Computed values

Within DFT (PBEsol), gamma′-tetranickel nitride is found to have a mass density of 8.335 g/cm^3, a mean distance to the closest neighbouring atom of 1.989 Å, a length of lattice vector a of 3.673 Å and a mean first-shell distance at the Ni site of 2.344 Å. When it is measured, a = 3.72 Å (cubic, Fe4N type).